DFT results

r2SCAN, from the Fermi surface run on PtGe2 (Pnnm, No. 58) finished: mean intraband plasma frequency = 4.30 eV
r2SCAN+U run on VY3O6 (Ia-3, No. 206) (remark: without LO-TO splitting) finished: top zone-centre optical mode = 605 cm^-1
r2SCAN+rVV10 run on GaIn2 (C2/m, No. 12), (201)-oriented surface finished: work function Φ = 4.0 eV
r2SCAN meta-GGA run on AlK2HF4 (P4/mmm, No. 123), (111)-oriented surface finished: surface energy per unit area = 0.3 J/m^2
rev-vdW-DF2 run on HfCu3Te4 (P-43m, No. 215) finished: volume per atom = 26 Å³/atom
r2SCAN meta-GGA run on MgZr2N3 (Pnma) finished: formation enthalpy = -1.7 eV/atom
r2SCAN meta-GGA run on wolframite TaInO4, (11-1)-oriented surface finished: surface energy per unit area = 1.1 J/m^2
r2SCAN+rVV10 run on CaGeSe2 (Pm), (110) surface finished: surface energy per unit area = 0.4 J/m^2
Boltzmann equation in r2SCAN+rVV10 run on InCu2S3 (Fdd2, No. 43) (remark: without scattering by electrons; metallic, and in good metals electrons carry most of the heat; the lattice part leaves out scattering by electrons, so may be too high) finished: max-to-min anisotropy ratio of the phonon thermal conductivity at room temperature from r²SCAN BTE calculations = 1.20, worst-direction phonon thermal conductivity k_ph at room temperature (Boltzmann transport, r2SCAN) = 9.04 W m⁻¹ K⁻¹, isotropically averaged lattice contribution to the thermal conductivity at room temperature (vdW-corrected r2SCAN) = 10.22 W m⁻¹ K⁻¹
r2SCAN+rVV10 run on ordered Mg0.75Cd0.25S (P-43m, No. 215) finished: min. optical phonon freq. (Γ point) = 80 cm^-1, maximum zone-center phonon frequency with LO-TO splitting = 418 cm^-1, average polar-mode frequency ⟨ω⟩ = 235 cm^-1
HSE06 with spin-orbit coupling run on chalcopyrite SnCdP2 (I-42d, No. 122) finished: ΔE_g (smallest vertical gap minus band gap, HSE06 with SOC) = 0.00 eV, HSE06 band gap reduction due to spin-orbit coupling = 0.01 eV
r2SCAN+rVV10 run on MgBa4 (I4/mmm, No. 139) finished: volume per atom = 55 Å³/atom
r2SCAN+U run on Cu11O2(AsO4)6 (P-1) finished: density ρ = 5.31 g cm⁻³, decomposition energy ΔE_d (compound minus competing phases) = 24 meV/atom
r2SCAN+rVV10 run on chalcopyrite InCuS2 (I-42d, No. 122), temperature: 300 finished: κ_L,c(300 K) from DFT (r2SCAN) + phonon BTE = 10.58 W m⁻¹ K⁻¹; vs measured: thermal conductivity = 0.037 W/(cm K), or 3.7 W/(m K) (chalcopyrite)
r2SCAN meta-GGA run on CuIn3P2S2 (P-4m2) finished: e-ph coupling parameter for 0.1 doped holes per atom using the r²SCAN functional = 0.17, ω_log (r2SCAN, 0.1 holes/atom) = 13.3 meV, anisotropic T_c at a doping of 0.1 holes per atom (r2SCAN) = 0.0 K, SC transition temperature (r2SCAN, hole-doped, 0.1 h⁺/atom) = 0.0 K
HSEsol run on Al5CuSe8 (F-43m, No. 216) finished: volume per atom = 20 Å³/atom
HSE06 hybrid DFT run on cubic perovskite CaCsF3, temperature: 300 finished: component of the lattice thermal conductivity tensor along c at room temperature (DFT-HSE06, BTE) = 2.79 W m⁻¹ K⁻¹
r2SCAN meta-GGA run on CdCsAsO4 (P21/m, No. 11) finished: modulus of elasticity in shear = 13 GPa, E-modulus = 35 GPa
r2SCAN meta-GGA run on PdPbF6 (R-3, No. 148), (01-12)-oriented surface finished: ionization energy = 7.9 eV
r2SCAN meta-GGA run on IrMgO4 (P2/c, No. 13) finished: largest site-resolved magnetic moment = 0.87 μB, saturation magnetization = 0.00 T, energy advantage of parallel spin alignment over the best alternative arrangement = -135 meV per magnetic atom
r2SCAN, static, by perturbation theory run on ordered In0.875Al0.125P (F-43m, No. 216) finished: maximum static SHG coefficient for parallel polarizations = 63.27 pm/V, powder average of the second-order non-linear coefficient d at zero frequency = 46.31 pm/V
HSEsol run on SnGa2MgAs4 (I-42m, No. 121) finished: formation enthalpy = -0.4 eV/atom
HSE06 hybrid DFT run on GaCdAgTe3 (Cc, No. 9) finished: theoretical direct band gap = 1.03 eV
r2SCAN meta-GGA run on Al4FeY (P21/m, No. 11) finished: theoretical energy band gap = 0.0 eV